With HSE06+D3(BJ), we obtain for ordered Hf0.75Ti0.25NBr (Pm, #6) a calculated band gap of 2.2 eV.